Relaxed structures from a DFT study of Ir on Ga's site in GaAl7N8 (Cm)

They can include metastable forms and reference structures, such as a clean host or a free molecule. Learned potentials proposed many of the starting structures, and made any amorphous part.

A periodic cell (Al56Ga7IrN64, atomic moments summing to 1.6 μB), relaxed in r2SCAN:
128
Lattice="-10.0192 -6.2314 0.0014 10.0192 -6.2314 -0.0014 -0.0004 -6.2314 10.7936" pbc="T T T"
N -1.913 -9.336 0.002
Al -0.009 -9.318 -0.001
N -7.004 -6.232 0.001
Al -5.043 -6.231 0.003
N 3.113 -6.232 -0.001
Al 5.017 -6.231 0.001
N -1.913 -3.127 0.002
Al -2.477 -10.892 0.915
Al 2.507 -10.869 0.931
Al -7.512 -7.826 0.932
N -4.419 -7.751 0.922
Al -2.518 -7.787 0.908
N 0.609 -7.8 0.922
Al 2.5 -7.78 0.905
N 5.642 -7.75 0.922
Al 7.542 -7.803 0.914
N -4.419 -4.711 0.922
Al -2.518 -4.676 0.907
N 0.609 -4.662 0.922
Al 2.499 -4.684 0.905
N 5.643 -4.711 0.922
N 0.636 -10.73 1.013
N 0.636 -1.733 1.013
Al -0.009 -14.031 2.738
Al -5.005 -10.908 2.701
N -1.903 -10.9 2.713
Al -0.009 -10.895 2.738
N 3.117 -10.909 2.714
Al 5.01 -10.908 2.708
N -6.903 -7.786 2.715
Al -5.009 -7.786 2.71
N -1.907 -7.794 2.7
Al -0.002 -7.792 2.7
N 3.112 -7.787 2.698
Al 5.014 -7.786 2.7
N 8.116 -7.795 2.712
N -1.907 -4.67 2.7
Al -0.002 -4.671 2.701
N 3.112 -4.676 2.698
Al -2.495 -12.463 3.601
N 0.591 -12.463 3.611
Al 2.494 -12.463 3.599
Al -7.503 -9.35 3.605
N -4.421 -9.346 3.598
Al -2.519 -9.346 3.597
N 0.622 -9.337 3.58
Al 2.516 -9.345 3.603
N 5.599 -9.348 3.597
Al 7.501 -9.349 3.596
N -4.382 -6.231 3.564
Al -2.486 -6.232 3.601
N 0.587 -6.232 3.596
Al 2.491 -6.232 3.591
N 5.629 -6.231 3.563
N 0.622 -3.126 3.581
N -1.906 -12.463 5.402
Al 0.001 -12.462 5.407
N 3.051 -12.463 5.398
Ga 5.003 -12.462 5.397
Ga -0.01 -9.35 5.398
N 3.107 -9.351 5.401
N -6.912 -9.343 5.403
Al -5.008 -9.347 5.399
N -1.965 -9.35 5.397
Al 5.011 -9.346 5.398
N 8.054 -9.345 5.396
Ga 10.009 -9.343 5.397
N -1.905 -6.231 5.403
Al 0.005 -6.231 5.399
N 3.045 -6.231 5.396
Ga 4.998 -6.231 5.397
Al -2.508 -14.016 6.304
N 0.61 -13.986 6.326
Al 2.505 -14.022 6.306
Al -7.519 -10.896 6.299
N -4.399 -10.873 6.321
Al -2.508 -10.91 6.304
N 0.61 -10.938 6.325
Al 2.505 -10.904 6.307
N 5.62 -10.872 6.32
Al 7.512 -10.907 6.3
N -4.399 -7.821 6.32
Al -2.507 -7.788 6.301
N 0.61 -7.77 6.303
Al 2.5 -7.798 6.298
N 5.62 -7.82 6.32
N 0.61 -4.692 6.302
Al -0.01 -17.112 8.074
N -1.907 -14.014 8.1
Al -0.004 -14.014 8.1
N 3.115 -14.021 8.099
N -6.903 -10.89 8.092
Al -5.01 -10.897 8.096
N -1.907 -10.913 8.1
Al -0.004 -10.912 8.1
N 3.115 -10.905 8.099
Al 5.015 -10.904 8.1
N 8.116 -10.902 8.091
Al -5.004 -7.789 8.101
N -1.904 -7.793 8.092
Al -0.011 -7.813 8.073
N 3.116 -7.805 8.091
Al 5.01 -7.797 8.095
N 0.653 -6.232 8.776
Al -7.49 -12.463 8.946
Al -2.493 -15.578 8.994
N 0.591 -15.57 8.993
Al 2.496 -15.573 8.99
N -4.441 -12.463 9.001
Al -2.528 -12.463 8.994
N 0.621 -12.463 8.959
Al 2.518 -12.463 8.994
N 5.616 -12.463 8.998
Al 7.526 -12.463 8.978
N 0.591 -9.355 8.993
Al 2.496 -9.353 8.99
N -4.385 -9.347 8.958
Al -2.493 -9.348 8.994
N 5.635 -9.347 8.956
N 3.061 -15.567 10.789
Ga 5.011 -15.568 10.791
Ir -9.898 -12.463 10.768
N -1.973 -12.463 10.791
Ga -0.016 -12.463 10.792
N 8.082 -12.463 10.791
Al -0.01 -9.376 10.792
N 3.062 -9.359 10.789
Ga 5.012 -9.357 10.79

A periodic cell (Al56Ga7IrN64, charge +2), relaxed in r2SCAN with forces of up to 0.11 eV/Å left:
128
Lattice="-10.0192 -6.2314 0.0014 10.0192 -6.2314 -0.0014 -0.0004 -6.2314 10.7936" pbc="T T T"
N -1.914 -9.34 0.003
N -6.978 -6.232 0.003
Al -5.004 -6.232 0.001
N 3.104 -6.232 0.002
Al 5.003 -6.231 0
N 8.159 -6.232 0.001
N -1.914 -3.125 0.003
Al -2.494 -10.873 0.928
Al 2.578 -10.878 0.927
N 0.622 -10.844 0.942
Al -7.441 -7.818 0.929
N -4.424 -7.759 0.925
Al -2.523 -7.783 0.914
N 0.61 -7.82 0.928
Al 2.505 -7.778 0.911
Al 7.526 -7.822 0.926
N 5.646 -7.744 0.919
N -4.424 -4.704 0.925
Al -2.523 -4.681 0.914
Al 2.505 -4.686 0.911
N 5.645 -4.719 0.918
N 0.61 -4.644 0.928
N 0.622 -1.62 0.943
N -1.902 -10.901 2.71
N 3.111 -10.91 2.711
Al 5.016 -10.905 2.717
N -6.908 -7.785 2.713
Al -5.003 -7.789 2.718
N -1.908 -7.794 2.699
Al -0.009 -7.785 2.706
N 3.112 -7.786 2.697
Al 5.012 -7.784 2.703
N 8.118 -7.795 2.709
N -1.908 -4.67 2.699
Al -0.009 -4.679 2.705
N 3.112 -4.678 2.697
Al 5.011 -4.679 2.703
Al -0.028 -14.028 2.776
Al -0.028 -10.898 2.776
Al -2.501 -12.463 3.61
N 0.591 -12.463 3.6
Al 2.5 -12.463 3.606
Al -7.489 -9.354 3.605
N -4.419 -9.352 3.599
Al 7.498 -9.356 3.602
Al -2.521 -9.339 3.603
N 0.63 -9.341 3.555
Al 2.53 -9.34 3.603
N 5.6 -9.343 3.597
N -4.388 -6.231 3.566
Al -2.493 -6.232 3.6
N 0.592 -6.232 3.596
Al 2.499 -6.232 3.594
N 5.633 -6.231 3.56
N 0.631 -3.123 3.556
N -1.901 -12.463 5.401
Al 0.003 -12.463 5.414
N 3.049 -12.463 5.399
Ga 5.002 -12.463 5.401
Ga -0.006 -9.35 5.397
N -6.912 -9.347 5.402
Al -5.007 -9.346 5.401
N -1.955 -9.347 5.397
N 3.107 -9.348 5.4
Al 5.012 -9.348 5.4
N 8.064 -9.348 5.396
Ga 10.013 -9.344 5.396
N -1.905 -6.232 5.399
Al -0.002 -6.232 5.391
N 3.051 -6.232 5.395
Ga 5.004 -6.231 5.396
Al -2.505 -14.017 6.303
N 0.614 -13.992 6.321
Al 2.51 -14.024 6.304
Al -7.505 -10.9 6.295
N -4.396 -10.872 6.318
Al -2.505 -10.909 6.303
N 0.614 -10.934 6.321
Al 2.51 -10.902 6.304
N 5.621 -10.874 6.323
Al 7.507 -10.909 6.292
N -4.399 -7.82 6.324
Al -2.512 -7.786 6.293
N 0.618 -7.753 6.316
Al 2.514 -7.795 6.294
N 5.623 -7.822 6.317
N 0.618 -4.71 6.316
Al -0.031 -17.077 8.054
N -1.906 -14.016 8.101
Al -0.007 -14.008 8.092
N 3.11 -14.021 8.101
Al 5.009 -14.018 8.097
N -6.908 -10.891 8.095
Al -5.003 -10.895 8.09
N -1.906 -10.912 8.101
Al -0.007 -10.919 8.091
N 3.11 -10.905 8.101
Al 5.009 -10.908 8.097
N 8.115 -10.903 8.096
N -1.904 -7.792 8.097
Al -0.031 -7.849 8.054
N 3.11 -7.803 8.093
Al 5.016 -7.799 8.088
N 0.639 -6.231 8.914
Al -2.506 -15.571 8.99
N 0.586 -15.577 8.996
Al 2.497 -15.569 8.986
Al -7.421 -12.463 8.957
N -4.445 -12.463 8.996
Al -2.528 -12.464 8.989
N 0.618 -12.463 8.963
Al 2.515 -12.463 8.994
N 5.622 -12.463 9.007
Al 7.511 -12.463 8.955
Al -2.506 -9.356 8.99
Al 2.497 -9.357 8.986
N 5.625 -9.351 8.957
N -4.393 -9.343 8.959
N 0.585 -9.349 8.996
N 3.049 -15.568 10.79
Ga 5.011 -15.564 10.789
Al -0.033 -15.514 10.768
Ir -9.853 -12.464 10.786
N -1.974 -12.463 10.792
Ga -0.02 -12.463 10.792
Al -0.032 -9.413 10.768
N 3.049 -9.359 10.79
Ga 5.011 -9.362 10.789

A periodic cell (Al56Ga7IrN64, charge -2, atomic moments summing to 1.6 μB), relaxed in r2SCAN:
128
Lattice="-10.0192 -6.2314 0.0014 10.0192 -6.2314 -0.0014 -0.0004 -6.2314 10.7936" pbc="T T T"
Al 0.025 -9.405 0.004
N -1.897 -9.327 0.003
Al -4.963 -6.231 0.001
Ga 0.026 -6.232 -0.001
N 3.166 -6.231 0.003
Al 5.163 -6.231 -0.001
N -1.897 -3.136 0.003
Al 0.025 -3.059 0.004
Al -2.514 -10.873 0.92
Al 2.532 -10.926 0.895
Al -7.487 -7.768 0.896
Al -2.475 -7.787 0.905
N 0.638 -7.824 0.907
Al 2.541 -7.789 0.892
Al 7.504 -7.822 0.919
N -4.364 -7.749 0.928
N -4.364 -4.713 0.927
Al -2.475 -4.676 0.905
Al 2.541 -4.674 0.892
N 0.638 -4.64 0.908
N 0.717 -10.809 0.965
N 5.586 -7.817 0.959
N 5.586 -4.645 0.959
N 0.717 -1.654 0.965
Al 0.006 -10.932 2.649
Al -5.022 -10.896 2.713
N -1.907 -10.891 2.719
N 3.148 -10.915 2.707
Al -10.013 -7.762 2.651
N -6.872 -7.78 2.708
Al -4.985 -7.785 2.701
N -1.878 -7.792 2.703
Al 0.029 -7.803 2.686
N 3.101 -7.789 2.712
Al 4.998 -7.798 2.712
N 8.113 -7.804 2.718
Al -4.985 -4.678 2.701
N -1.878 -4.671 2.702
Al 0.028 -4.659 2.686
N 3.1 -4.674 2.712
Al -2.489 -12.463 3.588
N 0.601 -12.463 3.605
Al 2.502 -12.463 3.582
N 0.621 -9.361 3.563
Al 2.513 -9.362 3.587
N 5.607 -9.352 3.607
Al 7.512 -9.351 3.593
Al -7.506 -9.332 3.589
N -4.412 -9.343 3.608
Al -2.507 -9.344 3.594
N -4.359 -6.231 3.562
Al -2.465 -6.231 3.594
N 0.592 -6.231 3.597
Al 2.492 -6.231 3.598
N 5.628 -6.231 3.56
N 0.621 -3.102 3.563
N -1.9 -12.463 5.396
Al 0.009 -12.462 5.39
N 3.054 -12.463 5.392
N -6.916 -9.351 5.397
Al -5.01 -9.347 5.396
N -1.956 -9.348 5.392
Ga 0.001 -9.344 5.392
N 3.103 -9.342 5.396
Al 5.009 -9.346 5.394
N 8.063 -9.347 5.391
Ga -5.011 -6.231 5.387
N -1.896 -6.231 5.397
Al 0.016 -6.231 5.409
N 3.052 -6.231 5.402
Ga 5.006 -6.231 5.396
Ga 0.001 -3.118 5.393
Al -2.488 -14.019 6.301
N 0.616 -13.985 6.317
Al 2.506 -14.026 6.298
Al -7.52 -10.903 6.317
N -4.383 -10.871 6.314
Al -2.488 -10.907 6.302
N 0.616 -10.939 6.317
Al 2.506 -10.899 6.298
N 5.623 -10.868 6.304
Al 7.519 -10.904 6.292
N -4.396 -7.825 6.305
Al -2.5 -7.79 6.293
N 0.609 -7.764 6.327
Al 2.499 -7.79 6.316
N 5.636 -7.822 6.312
N 0.608 -4.697 6.327
Al -4.982 -14.025 8.097
N -1.88 -14.017 8.093
Al 0.024 -14.021 8.103
N 3.107 -14.034 8.085
N -6.867 -10.896 8.091
Al -4.982 -10.899 8.098
N -1.88 -10.909 8.093
Al 0.024 -10.904 8.103
N 3.107 -10.891 8.086
Al 5.003 -10.895 8.081
N 8.117 -10.902 8.069
Al -5.016 -7.799 8.082
N -1.902 -7.793 8.07
N 3.153 -7.798 8.09
Al -10.009 -10.939 8.152
Al 0.01 -7.755 8.15
N 5.555 -12.463 8.918
Al 7.486 -12.463 8.944
N 5.656 -9.35 8.948
N -4.363 -9.343 8.949
N 0.735 -6.231 8.873
Al -2.468 -15.586 8.995
N 0.607 -15.575 8.988
Al 2.506 -15.591 8.988
Al -7.467 -12.463 9.007
N -4.383 -12.463 8.986
Al -2.483 -12.463 8.989
N 0.655 -12.463 8.954
Al 2.563 -12.462 9.004
N 0.607 -9.351 8.988
Al -2.468 -9.34 8.995
Al 2.506 -9.334 8.988
Ga -5.005 -15.56 10.788
N 3.078 -15.586 10.776
N -6.841 -12.463 10.792
N -1.933 -12.463 10.789
N 7.511 -12.464 10.779
Ir 9.539 -12.462 10.79
Ga -5.005 -9.365 10.788
N 3.078 -9.34 10.777

A periodic cell (Al56Ga7IrN64, charge -4), relaxed in r2SCAN:
128
Lattice="-10.0192 -6.2314 0.0014 10.0192 -6.2314 -0.0014 -0.0004 -6.2314 10.7936" pbc="T T T"
N -6.82 -6.231 0.019
Al -4.953 -6.231 0.012
N 3.191 -6.231 0.009
Al 5.282 -6.231 0.002
N 7.505 -6.228 0.08
Al -2.484 -10.877 0.907
Al 2.495 -10.924 0.897
Al -7.522 -7.771 0.898
Al -2.468 -7.787 0.896
N 0.631 -7.824 0.904
Al 2.537 -7.789 0.884
Al 7.541 -7.813 0.903
N -4.355 -7.745 0.931
N -4.355 -4.717 0.93
Al -2.468 -4.675 0.895
Al 2.537 -4.673 0.883
N 0.63 -4.636 0.904
N 0.711 -10.749 1.034
N 5.595 -7.843 0.968
N 5.593 -4.618 0.969
N 0.714 -1.714 1.036
Al -5.026 -10.893 2.705
N -1.897 -10.893 2.712
Al 0.012 -10.918 2.672
N 3.149 -10.913 2.715
Al -10.007 -7.775 2.674
N -6.869 -7.781 2.717
Al -4.989 -7.786 2.697
N -1.88 -7.795 2.694
Al 0.033 -7.809 2.687
N 3.096 -7.788 2.716
Al 4.994 -7.801 2.703
N 8.123 -7.8 2.711
Al -4.989 -4.677 2.696
N -1.88 -4.668 2.693
Al 0.033 -4.653 2.686
N 3.095 -4.675 2.716
Al -2.487 -12.463 3.57
N 0.602 -12.462 3.616
Al 2.497 -12.463 3.581
Al -2.503 -9.352 3.581
N 0.616 -9.351 3.596
Al 2.501 -9.359 3.593
N 5.607 -9.352 3.604
Al -7.519 -9.334 3.595
N -4.412 -9.342 3.605
Al 7.517 -9.341 3.579
N -4.357 -6.231 3.552
Al -2.46 -6.231 3.582
N 0.582 -6.231 3.61
Al 2.479 -6.231 3.606
N 5.624 -6.231 3.557
N 0.616 -3.112 3.597
N -1.893 -12.463 5.384
Al 0.017 -12.463 5.394
N 3.048 -12.463 5.391
N -6.922 -9.361 5.403
Al -5.019 -9.356 5.392
N -1.959 -9.358 5.368
Ga 0 -9.322 5.424
N 3.098 -9.333 5.402
Al 5.001 -9.338 5.39
N 8.061 -9.337 5.367
Ga -5.02 -6.231 5.378
N -1.915 -6.231 5.377
Al 0.003 -6.231 5.447
N 3.044 -6.231 5.413
Ga 4.999 -6.231 5.398
Ga 0 -3.141 5.425
Al -2.473 -14.021 6.291
N 0.62 -13.983 6.32
Al 2.513 -14.029 6.307
N -4.364 -10.875 6.302
Al -2.473 -10.906 6.291
N 0.621 -10.943 6.319
Al 2.513 -10.897 6.307
N 5.602 -10.866 6.281
Al 7.5 -10.896 6.262
N -4.417 -7.828 6.281
Al -2.52 -7.799 6.262
Al 2.468 -7.783 6.35
N 5.655 -7.819 6.301
Al -7.551 -10.91 6.351
N 0.585 -7.765 6.36
N 0.585 -4.697 6.361
N 8.048 -10.848 8
N -1.972 -7.847 8
Al -4.948 -14.037 8.088
N -1.873 -14.008 8.086
Al 0.037 -14.026 8.107
N 3.135 -14.03 8.087
N -6.804 -10.869 8.084
Al -4.949 -10.889 8.088
N -1.873 -10.919 8.086
Al 0.037 -10.9 8.107
N 3.135 -10.896 8.086
Al 5.047 -10.911 8.087
Al -4.972 -7.784 8.088
N 3.216 -7.825 8.082
Al 9.958 -10.994 8.295
Al -0.061 -7.702 8.296
N 0.951 -6.232 8.706
N 0.668 -12.463 8.948
N 5.609 -12.463 8.923
Al -2.468 -15.589 8.981
N 0.627 -15.556 8.983
Al 2.514 -15.592 8.984
Al -7.339 -12.463 8.993
N -4.373 -12.463 8.988
Al -2.471 -12.463 8.984
Al 2.589 -12.463 9.012
Al 7.655 -12.463 9.004
N 0.628 -9.371 8.981
N -4.357 -9.348 8.955
Al -2.468 -9.337 8.981
Al 2.514 -9.334 8.983
N 5.663 -9.346 8.954
Ir -0.375 -6.238 10.385
Al 0.013 -15.688 10.777
Ga -5.005 -15.557 10.788
N 3.083 -15.593 10.775
N -1.906 -15.546 10.787
N -1.929 -12.463 10.782
Ga 0.043 -12.462 10.792
Ga -5.005 -9.367 10.789
N -1.908 -9.381 10.786
N 3.084 -9.333 10.775
Al 0.012 -9.232 10.774

A periodic cell (Al56Ga7IrN64, charge -3, atomic moments summing to 0.8 μB), relaxed in r2SCAN:
128
Lattice="-10.0192 -6.2314 0.0014 10.0192 -6.2314 -0.0014 -0.0004 -6.2314 10.7936" pbc="T T T"
Ga -5.011 -9.338 0.003
N -1.898 -9.344 0.003
N -6.852 -6.225 0.01
Al -4.972 -6.232 0.012
N 3.142 -6.224 0.008
Al 5.101 -6.233 -0.001
Ga -5.008 -3.128 0
N -1.924 -3.135 0
N 7.811 -6.244 0.103
Al -2.494 -10.898 0.923
Al 2.476 -10.914 0.903
Al -7.546 -7.761 0.906
N -4.365 -7.755 0.929
Al -2.473 -7.8 0.899
N 0.616 -7.805 0.907
Al 2.511 -7.789 0.896
Al 7.51 -7.813 0.924
N -4.37 -4.712 0.932
Al -2.478 -4.673 0.901
Al 2.499 -4.659 0.892
N 5.605 -4.672 0.947
N 0.606 -4.611 0.898
N 0.679 -10.751 1.023
N 5.593 -7.795 0.953
N 0.658 -1.671 1.053
Al -0.006 -14.012 2.713
N -1.902 -10.898 2.723
Al 0.01 -10.908 2.681
N 3.136 -10.913 2.713
N -6.884 -7.778 2.712
Al -4.999 -7.786 2.698
N -1.888 -7.797 2.699
Al 0.021 -7.803 2.691
N 3.094 -7.786 2.713
Al 4.993 -7.795 2.709
N 8.107 -7.805 2.728
Al -5.001 -4.678 2.7
N -1.891 -4.668 2.701
N 3.095 -4.673 2.708
Al 4.995 -4.671 2.702
Al 0.017 -4.649 2.683
Al -2.495 -12.464 3.59
N 0.591 -12.458 3.622
Al 2.49 -12.461 3.586
Al -2.509 -9.353 3.589
Al 2.502 -9.358 3.597
N 5.598 -9.351 3.605
Al -7.514 -9.334 3.596
N -4.419 -9.347 3.599
N 0.616 -9.347 3.588
Al 7.504 -9.35 3.596
N -4.366 -6.232 3.556
Al -2.469 -6.232 3.589
N 0.579 -6.225 3.598
Al 2.477 -6.229 3.604
N 5.618 -6.231 3.567
N 0.618 -3.111 3.588
N -1.9 -12.468 5.398
Al 0.009 -12.461 5.4
N 3.05 -12.462 5.392
N -6.918 -9.354 5.401
Al -5.016 -9.353 5.395
N -1.967 -9.36 5.378
Ga -0.008 -9.341 5.409
N 3.1 -9.339 5.405
Al 5.002 -9.345 5.401
N 8.053 -9.344 5.388
Ga 10.01 -9.346 5.401
Ga -5.018 -6.231 5.385
N -1.911 -6.233 5.387
Al 0.005 -6.234 5.43
N 3.037 -6.231 5.411
Ga 4.991 -6.233 5.406
Al -2.488 -14.022 6.303
N 0.619 -13.98 6.324
Al 2.515 -14.025 6.308
Al -7.543 -10.902 6.336
N -4.376 -10.875 6.308
Al -2.487 -10.91 6.298
N 0.619 -10.947 6.319
Al 2.513 -10.899 6.309
N 5.615 -10.872 6.302
Al 7.511 -10.909 6.292
N -4.412 -7.824 6.294
Al -2.515 -7.798 6.277
N 0.582 -7.784 6.325
Al 2.466 -7.789 6.34
N 5.641 -7.822 6.312
N 0.589 -4.672 6.309
N 8.089 -10.878 8.049
N -1.959 -7.84 8.024
Al -4.967 -14.039 8.097
N -1.884 -14.018 8.097
Al 0.023 -14.021 8.106
N 3.138 -14.02 8.092
N -6.821 -10.864 8.085
Al -4.962 -10.89 8.093
N -1.885 -10.922 8.092
Al 0.023 -10.915 8.098
N 3.143 -10.907 8.092
Al 5.052 -10.922 8.103
Al -4.966 -7.779 8.1
N 3.189 -7.821 8.09
Al -0.017 -17.15 8.166
Al -0.035 -7.759 8.222
N 0.908 -6.199 8.543
Al -2.471 -15.595 8.996
N 0.625 -15.552 8.984
Al 2.52 -15.581 8.986
Al -7.38 -12.454 8.978
N -4.39 -12.465 8.991
Al -2.488 -12.468 8.989
N 0.65 -12.469 8.951
Al 2.555 -12.462 9.001
N 5.639 -12.467 8.977
Al 7.672 -12.485 9.044
N 0.637 -9.401 8.962
N 5.659 -9.352 8.962
N -4.365 -9.348 8.961
Al -2.478 -9.343 8.988
Al 2.516 -9.347 8.985
Ir -0.124 -6.388 10.298
Al -0.007 -9.204 10.749
Al 0.024 -15.649 10.792
N 3.074 -15.581 10.784
N -1.945 -12.467 10.787
Ga 0.02 -12.443 10.792
N 3.067 -9.329 10.787

A periodic cell (Al56Ga7IrN64, charge -1, atomic moments summing to 2.4 μB), relaxed in r2SCAN:
128
Lattice="-10.0192 -6.2314 0.0014 10.0192 -6.2314 -0.0014 -0.0004 -6.2314 10.7936" pbc="T T T"
Al 0.008 -9.359 0.003
N -1.907 -9.343 0.005
N -6.889 -6.232 0.002
Al -4.993 -6.231 0.003
N 3.119 -6.232 0
Al 5.045 -6.231 0.003
N 7.775 -6.232 -0.001
N -1.907 -3.121 0.005
Al 0.008 -3.104 0.003
Al -2.529 -10.891 0.915
Al 2.52 -10.908 0.909
Al -7.499 -7.787 0.911
N -4.386 -7.754 0.926
Al -2.494 -7.792 0.906
N 0.616 -7.81 0.917
Al 2.512 -7.789 0.901
N 5.59 -7.782 0.939
Al 7.49 -7.804 0.914
N -4.386 -4.708 0.925
Al -2.494 -4.672 0.906
N 0.616 -4.653 0.917
Al 2.512 -4.674 0.901
N 5.59 -4.68 0.939
N 0.682 -10.759 0.995
N 0.682 -1.704 0.994
Al 0 -14.017 2.696
N -1.907 -10.9 2.707
Al 0 -10.909 2.696
N 3.136 -10.912 2.71
N -6.884 -7.783 2.711
Al -4.994 -7.786 2.706
N -1.892 -7.796 2.701
Al 0.012 -7.797 2.698
N 3.098 -7.789 2.708
Al 4.996 -7.793 2.706
N 8.113 -7.795 2.705
Al -4.994 -4.677 2.706
N -1.893 -4.668 2.701
Al 0.012 -4.666 2.698
N 3.098 -4.674 2.708
Al 4.996 -4.669 2.706
Al -2.495 -12.463 3.592
N 0.598 -12.463 3.606
Al 2.501 -12.463 3.589
Al 2.514 -9.356 3.597
Al -7.505 -9.338 3.598
N -4.414 -9.347 3.602
Al -2.51 -9.349 3.595
N 0.621 -9.349 3.574
N 5.605 -9.347 3.601
Al 7.509 -9.346 3.594
N -4.366 -6.231 3.563
Al -2.471 -6.232 3.598
N 0.587 -6.231 3.6
Al 2.488 -6.231 3.596
N 5.623 -6.231 3.56
N 0.621 -3.114 3.574
N -1.901 -12.463 5.398
Al 0.007 -12.462 5.395
N 3.056 -12.463 5.394
N -6.91 -9.345 5.401
Al -5.005 -9.347 5.398
N -1.958 -9.348 5.396
Ga -0.003 -9.346 5.396
N 3.109 -9.349 5.399
Al 5.014 -9.347 5.397
N 8.061 -9.347 5.395
Ga -5.01 -6.231 5.394
N -1.901 -6.231 5.401
Al 0.009 -6.231 5.407
N 3.05 -6.231 5.399
Ga 5.004 -6.231 5.398
Ga -0.003 -3.116 5.396
Al -2.497 -14.018 6.301
N 0.612 -13.986 6.319
Al 2.505 -14.023 6.301
Al -7.515 -10.899 6.31
N -4.389 -10.872 6.318
Al -2.497 -10.908 6.301
N 0.612 -10.939 6.319
Al 2.505 -10.902 6.301
N 5.623 -10.87 6.316
Al 7.518 -10.907 6.302
N -4.396 -7.823 6.317
Al -2.501 -7.787 6.303
N 0.613 -7.769 6.312
Al 2.504 -7.795 6.309
N 5.63 -7.821 6.316
N 0.613 -4.693 6.311
Al -4.993 -14.027 8.097
N -1.893 -14.016 8.097
Al 0.01 -14.019 8.098
N 3.106 -14.03 8.092
N -6.881 -10.892 8.094
Al -4.994 -10.898 8.098
N -1.892 -10.91 8.097
Al 0.011 -10.906 8.098
N 3.105 -10.896 8.092
Al 5.003 -10.902 8.092
N 8.115 -10.909 8.09
Al -5.017 -7.793 8.093
N -1.904 -7.786 8.091
Al 0.002 -7.781 8.104
N 3.138 -7.803 8.092
Al 0.002 -4.682 8.104
N 0.709 -6.232 8.806
Al -2.48 -15.585 8.996
N 0.594 -15.574 8.989
Al 2.496 -15.584 8.989
Al -7.472 -12.463 8.986
N -4.408 -12.463 8.991
Al -2.506 -12.463 8.99
N 0.632 -12.463 8.955
Al 2.533 -12.463 8.993
N 5.567 -12.463 8.966
Al 7.48 -12.463 8.975
N 0.594 -9.352 8.989
N 5.644 -9.351 8.954
N -4.375 -9.343 8.955
Al -2.48 -9.342 8.996
Al 2.496 -9.342 8.989
N 3.063 -15.579 10.782
N -1.954 -12.463 10.789
Ga 0.004 -12.463 10.792
Ir 9.867 -12.463 10.767
Ga -5.016 -9.353 10.79
N 3.063 -9.347 10.782
Ga 5.003 -9.341 10.789

A periodic cell (Al56Ga7IrN64, charge +1, atomic moments summing to 0.8 μB), relaxed in r2SCAN:
128
Lattice="-10.0192 -6.2314 0.0014 10.0192 -6.2314 -0.0014 -0.0004 -6.2314 10.7936" pbc="T T T"
N -1.908 -9.346 0.003
Al -0.015 -9.32 0
N 3.05 -9.342 0.002
N -1.974 -6.232 0
Ga -0.019 -6.231 0.002
N 3.106 -6.232 0.002
N -1.908 -3.117 0.002
N 3.051 -3.121 0
Al -2.478 -10.894 0.918
Al 2.54 -10.88 0.938
Al -7.478 -7.814 0.937
N -4.423 -7.752 0.919
Al -2.52 -7.788 0.909
N 0.61 -7.82 0.925
Al 2.502 -7.779 0.909
Al 7.54 -7.799 0.914
N 5.647 -7.744 0.916
N -4.422 -4.71 0.919
Al -2.519 -4.674 0.908
Al 2.502 -4.683 0.908
N 5.648 -4.717 0.916
N 0.61 -4.639 0.923
N 0.625 -10.833 1.006
N 0.626 -1.624 0.998
N -1.904 -10.905 2.711
N 3.115 -10.912 2.715
Al 5.013 -10.908 2.71
N -6.905 -7.782 2.715
Al -5.007 -7.785 2.711
N -1.909 -7.795 2.699
Al -0.007 -7.791 2.702
N 3.114 -7.787 2.696
Al 5.015 -7.784 2.699
N 8.116 -7.789 2.708
N -1.909 -4.668 2.698
Al -0.008 -4.671 2.701
N 3.114 -4.676 2.695
Al 5.015 -4.678 2.699
Al -0.021 -14.014 2.762
Al -0.021 -10.908 2.767
Al -2.504 -12.463 3.608
N 0.591 -12.462 3.625
Al 2.496 -12.463 3.609
Al -7.497 -9.351 3.602
N -4.424 -9.347 3.595
Al -2.525 -9.346 3.596
N 0.624 -9.344 3.563
Al 2.522 -9.343 3.601
N 5.596 -9.347 3.593
Al 7.495 -9.348 3.593
N -4.387 -6.231 3.565
Al -2.493 -6.231 3.599
N 0.587 -6.23 3.587
Al 2.494 -6.231 3.588
N 5.627 -6.231 3.563
N 0.624 -3.117 3.56
N -1.909 -12.463 5.405
Al -0.004 -12.463 5.423
N 3.047 -12.463 5.403
Ga 4.999 -12.462 5.398
N -1.965 -9.351 5.393
Ga -0.013 -9.357 5.39
N 3.103 -9.354 5.398
N -6.916 -9.341 5.399
Al -5.012 -9.347 5.396
Al 5.008 -9.346 5.395
N 8.055 -9.345 5.391
Ga 10.007 -9.337 5.387
N -1.907 -6.232 5.399
Al 0 -6.232 5.385
N 3.045 -6.232 5.392
Ga 4.998 -6.231 5.396
Al -2.511 -14.018 6.304
N 0.608 -13.991 6.332
Al 2.504 -14.023 6.309
Al -7.514 -10.896 6.288
N -4.403 -10.872 6.319
Al -2.511 -10.909 6.304
N 0.608 -10.935 6.332
Al 2.504 -10.903 6.309
N 5.615 -10.872 6.318
Al 7.503 -10.906 6.288
N -4.405 -7.822 6.319
Al -2.517 -7.788 6.289
N 0.612 -7.768 6.289
Al 2.504 -7.799 6.287
N 5.617 -7.822 6.317
N 0.612 -4.695 6.29
Al 9.993 -10.863 8.034
Al -0.028 -7.836 8.034
N -1.91 -14.018 8.102
Al -0.009 -14.016 8.106
N 3.109 -14.023 8.104
N -6.91 -10.89 8.086
Al -5.01 -10.896 8.092
N -1.91 -10.91 8.102
Al -0.009 -10.913 8.105
N 3.109 -10.905 8.104
Al 5.01 -10.904 8.097
N 8.113 -10.903 8.084
Al -5.01 -7.79 8.099
N -1.908 -7.794 8.085
N 3.11 -7.807 8.084
Al 5.01 -7.799 8.089
N 0.64 -6.237 8.781
Al -7.461 -12.464 8.928
Al -2.501 -15.578 8.992
N 0.586 -15.59 9
Al 2.497 -15.575 8.991
N -4.445 -12.463 8.997
Al -2.529 -12.464 8.992
N 0.616 -12.464 8.965
Al 2.513 -12.464 8.996
N 5.616 -12.463 9
Al 7.516 -12.464 8.96
Al 2.497 -9.353 8.989
N -4.391 -9.347 8.959
Al -2.501 -9.349 8.991
N 0.587 -9.339 8.997
N 5.629 -9.348 8.957
Ir -9.838 -12.459 10.708
Ga 5.011 -15.566 10.79
N -7.004 -12.462 10.782
Al -5.028 -12.462 10.79
Al 5.007 -12.462 10.792
N 8.143 -12.462 10.771
Al -0.016 -9.372 10.79
Ga 5.012 -9.359 10.79
